According to r2SCAN, Y2Ni2PbBi (P-4m2, no. 115) has a crystal density of 8.75 g/cc, an energy above the lowest-energy combination of other phases of 22 meV/atom, a cohesive energy Ec of 4.39 eV/atom and a total density of states (TDOS) at EF of 0.69 per eV per atom.
At the r2SCAN level, MgNiAs (Pnma, no. 62) shows a crystal density of 5.85 g/cc, an energy above the lowest-energy combination of other phases of 27 meV/atom, a cohesive energy Ec of 3.58 eV/atom and a total density of states (TDOS) at EF of 0.46 per eV per atom.
According to r2SCAN, RbPd5Pb3 (P4/mmm, no. 123) has a crystal density of 9.73 g/cc, an energy above the lowest-energy combination of other phases of 14 meV/atom, a cohesive energy Ec of 3.61 eV/atom and a total density of states (TDOS) at EF of 0.22 per eV per atom.
According to r2SCAN, kotoite-type magnesium orthoborate has a crystal density of 3.10 g/cc, an energy above the lowest-energy combination of other phases of -11 meV/atom and a cohesive energy Ec of 6.03 eV/atom. In the lab, it shows a density of 3.1 g/cm³ (kotoite, natural mineral).
According to optB86b-vdW, RbLiO (P4/nmm) has a crystal density of 3.92 g/cc and an energy above the lowest-energy combination of other phases of 18 meV/atom.
According to r2SCAN, Na3BaAcO4 (P1, no. 1) has a crystal density of 5.14 g/cc and a cohesive energy Ec of 4.51 eV/atom.
At the r2SCAN+rVV10 level, Lu3InSe5 (P2_1/m, no. 11) shows a crystal density of 7.10 g/cc, an energy above the lowest-energy combination of other phases of 44 meV/atom and a cohesive energy Ec of 5.10 eV/atom.
At the r2SCAN level, MgPd2In2Sn (R3m, no. 160) shows a crystal density of 7.57 g/cc, an energy above the lowest-energy combination of other phases of 13 meV/atom, a cohesive energy Ec of 3.50 eV/atom and a total density of states (TDOS) at EF of 0.34 per eV per atom.
At the r2SCAN+rVV10 level, Th2TlC2Te2 (C2/m) shows a crystal density of 8.65 g/cc, an energy above the lowest-energy combination of other phases of 30 meV/atom, a cohesive energy Ec of 5.90 eV/atom and a total density of states (TDOS) at EF of 0.22 per eV per atom.
According to r2SCAN+rVV10, LaPtIn (P-62m, no. 189) has a crystal density of 10.50 g/cc, an energy above the lowest-energy combination of other phases of -64 meV/atom, a cohesive energy Ec of 5.43 eV/atom and a total density of states (TDOS) at EF of 0.77 per eV per atom.
According to r2SCAN+rVV10, AgSbF8 (P-1) has a crystal density of 4.89 g/cc, an energy above the lowest-energy combination of other phases of 14 meV/atom and a cohesive energy Ec of 3.23 eV/atom.
According to r2SCAN, LuOsGe (P-62m) has a crystal density of 14.05 g/cc, an energy above the lowest-energy combination of other phases of -9 meV/atom, a cohesive energy Ec of 6.07 eV/atom and a total density of states (TDOS) at EF of 0.25 per eV per atom.